PBEsol ΔSCF on r2SCAN+rVV10 geometries gives a Mo atom (bonded to O and 4 Cl, and to 2 Ir of the surface) of intact adsorbed MoOCl4 on bare Ir(111) surface (coverage 0.98 per nm²) (remark: not checked against measurements; partly dissociated, with a bond stretched by over 18%; at best metastable, as a reacted form is lower; less sure for a transition metal in a compound) a Mo 3d5/2 binding energy shift vs. gaseous MoOCl4 (reference Mo bonded to O and 4 Cl) after adding the work function of the surface without the adsorbate of -4.68 eV.
PBEsol ΔSCF on r2SCAN+rVV10 geometries predicts that a Mo atom (bonded to 2 O and 2 Cl, and to O and Mo of the surface) of intact adsorbed MoO2Cl2 on O-covered Mo(110) (0.50 ML, threefold sites, 2×1) (coverage 0.89 per nm²) (remark: not checked against measurements; partly dissociated, with a bond stretched by over 18%; less sure for a transition metal in a compound) has an E_B(Mo 3d5/2) + Φ(adsorbate-free surface) − E_B(Mo 3d5/2, Mo bonded to 2 O and 2 Cl in MoO2Cl2 gas) of -4.35 eV.